{"formula": "dissociation of BiOF into BiO and F in the gas phase", "xc": "PBE0-D3(BJ)//ωB97X-D3(BJ)", "remark": "not checked against measurements", "BDE at 0 K [eV]": 3.83}
{"formula": "amorphous In-Zn oxide (In:Zn = 1:1)", "case": "O vacancy (charge +1; the missing O was bonded to 1 In and 2 Zn; nearest metals Zn at 1.8 Å, In at 2.0 Å, Zn at 2.3 Å, Zn at 3.4 Å and Zn at 3.5 Å)", "xc": "HSE06 hybrid DFT", "remark": "not checked against measurements; a learned potential made the glass", "relative energy referenced to the average of the two adjacent charge states (if positive, not stable at any Fermi level) [eV]": 0.39}